Simulation summary

r2SCAN+rVV10 with HSE06 band edges run on Ru(0001)–wurtzite-structured ZnO(101̄0) interface finished: n-type Schottky barrier = 0.26 eV; vs experiment: Ru on ZnO: Schottky barrier for electrons = 0.76 eV (epitaxial MBE film on sapphire)
r2SCAN+rVV10 with HSE06 band edges run on LiBr(100)/HfSiO₄(101) junction finished: valence band lineup (film measured from the substrate) = 1.28 eV, conduction band lineup (film measured from the substrate) = 0.12 eV
r2SCAN with hybrid band edges run on SiN₀.₃₆O₁.₄₅/Ga₂AsP (remark: a learned potential made the glass; this method failed its lab check) finished: electron tunneling barrier = 3.496 eV, hole tunneling barrier = 2.09 eV
r2SCAN+rVV10 run on HfSiS(001) on TaN(112̄0) [P6̄m2] finished: separation work = 1.70 J m-2, closest atomic contact across the interface = 2.51 Å, contact potential difference (CPD) = 0.07 eV
r2SCAN+rVV10 with HSE06 band edges run on F-43m ZnSe(100) on I-42d ZnGeAs2(100), fit 2 (remark: not checked against measurements) finished: valence band lineup (film measured from the substrate) = -0.68 eV, conduction band lineup (film measured from the substrate) = 0.64 eV
r2SCAN meta-GGA run on crystalline Mo₃Nb on a HfO₂ substrate, with 2 O/nm² at the interface (remark: a learned potential made the glass) finished: vacuum work function of the separated metal slab = 4.292 eV, unrelaxed W_ad = 2.914 J m-2
r2SCAN+rVV10 run on ZrMo₂(100) on YTaO₄(001) finished: closest atomic contact across the interface = 2.13 Å, interface dipole = -0.62 eV
r2SCAN meta-GGA run on K/CdS(101̄0) finished: interfacial energy = -1.88 J m-2